First-principles data

eta-AuSn4 in Ccce, dilute solid solution of zinc / r2SCAN (remark: it replaces Sn; with a chemical potential of 0.0 eV for the replaced atom) / solution energy relative to the elemental solute 0.05 eV
orthorhombic Cu2GeTe3 (copper germanium telluride) in Imm2, dilute solid solution of phosphorus / r2SCAN+rVV10 (remark: it replaces Te; with a chemical potential of -0.14 eV for the replaced atom) / solution energy relative to the elemental solute -0.15 eV
hexagonal YMg2Cu9 in P63/mmc, dilute solid solution of sulfur / r2SCAN (remark: it replaces Cu; with a chemical potential of -0.1 eV for the replaced atom) / solution energy relative to the elemental solute -1.28 eV
Td-tungsten ditelluride, dilute solid solution of manganese / r2SCAN+rVV10 (remark: it replaces W; with a chemical potential of -0.34 eV for the replaced atom) / solution energy relative to the elemental solute -0.32 eV
cubic NbN (niobium nitride) in Fm-3m, dilute B_N / r2SCAN (remark: with a chemical potential of -1.78 eV for the replaced atom) / solution energy relative to the elemental solute -1.04 eV
rhombohedral graphite (carbon) in R-3m, dilute solid solution of silicon / r2SCAN+rVV10 (remark: it replaces C) / solution energy relative to the elemental solute 4.15 eV / enthalpy of solution at saturation 4.79 eV / volume change 8.9 Å³ per solute atom / strongest impurity–vacancy binding energy (vacancy on a neighbouring site) 7.08 eV
γ′-Cu3Al, dilute solid solution of germanium / r2SCAN (remark: it replaces Al; with a chemical potential of -0.69 eV for the replaced atom) / solution energy relative to the elemental solute 0.23 eV
cubic scandium dodecaboride, dilute solid solution of aluminum / r2SCAN (remark: it replaces Sc; with a chemical potential of -2.95 eV for the replaced atom) / solution energy relative to the elemental solute 1.90 eV
tetragonal CaRu2Ge2 in I4/mmm, dilute solid solution of antimony / r2SCAN (remark: it replaces Ge; with a chemical potential of -1.0 eV for the replaced atom) / solution energy relative to the elemental solute -0.62 eV
B1 zirconium nitride, dilute solid solution of tungsten / r2SCAN (remark: it replaces Zr; with a chemical potential of -2.72 eV for the replaced atom) / solution energy relative to the elemental solute 1.34 eV
tetragonal Sr2CuMnO3S in P4/nmm, dilute solid solution of yttrium / r2SCAN (remark: it replaces Sr; with a chemical potential of -4.26 eV for the replaced atom) / solution energy relative to the elemental solute -6.08 eV
tetragonal SrRu2P2 in I4/mmm, dilute F_P / r2SCAN (remark: with a chemical potential of -2.35 eV for the replaced atom) / solution energy relative to the elemental solute -1.47 eV
cubic Zr3V3C in Fd-3m, dilute solid solution of silicon / r2SCAN (remark: it replaces V; with a chemical potential of 0.0 eV for the replaced atom) / solution energy relative to the elemental solute -2.26 eV
tetragonal dimolybdenum nitride, dilute solid solution of arsenic / r2SCAN (remark: it replaces Mo; with a chemical potential of 0.0 eV for the replaced atom) / solution energy relative to the elemental solute 1.68 eV
tetragonal Ti3Ge in I-4, dilute solid solution of phosphorus / r2SCAN (remark: it replaces Ge; with a chemical potential of -2.01 eV for the replaced atom) / solution energy relative to the elemental solute -3.65 eV
hexagonal ZrRhSn in P-62c, dilute solid solution of bismuth / r2SCAN (remark: it replaces Sn; with a chemical potential of -0.77 eV for the replaced atom) / solution energy relative to the elemental solute 0.13 eV
orthorhombic Fe7C3 in Pnma, dilute solid solution of bismuth / r2SCAN (remark: it replaces Fe; with a chemical potential of 0.0 eV for the replaced atom) / solution energy relative to the elemental solute 4.90 eV
tetragonal Sr2RhO4 (distrontium rhodate) in I41/acd, dilute solid solution of lanthanum / r2SCAN (remark: it replaces Sr; with a chemical potential of -5.07 eV for the replaced atom) / solution energy relative to the elemental solute -7.72 eV
Pd in Fm-3m, dilute Cu solute / r2SCAN (remark: it replaces Pd) / solution energy relative to the elemental solute -0.18 eV / enthalpy of solution at saturation 0.06 eV / volume change -3.1 Å³ per solute atom
CrGe in P213, dilute P solute / r2SCAN (remark: it replaces Ge; with a chemical potential of 0.0 eV for the replaced atom) / solution energy relative to the elemental solute -0.58 eV
cubic Ti3TaN4 in Pm-3m, dilute solid solution of copper / r2SCAN (remark: it replaces Ta; with a chemical potential of -1.56 eV for the replaced atom) / solution energy relative to the elemental solute 1.10 eV
cubic ordered W0.5Mo0.5 in Fd-3m, dilute solid solution of manganese / r2SCAN (remark: it replaces Mo; with a chemical potential of 0.0 eV for the replaced atom) / solution energy relative to the elemental solute 0.41 eV
Mo (molybdenum), dilute solid solution of titanium / r2SCAN (remark: it replaces Mo) / solution energy relative to the elemental solute -0.96 eV / enthalpy of solution at saturation -0.17 eV / volume change -0.3 Å³ per solute atom / strongest impurity–vacancy binding energy (vacancy on a neighbouring site) -0.16 eV
cubic V8C7 in P4332, dilute solid solution of aluminum / r2SCAN (remark: it replaces V; with a chemical potential of -1.21 eV for the replaced atom) / solution energy relative to the elemental solute 0.68 eV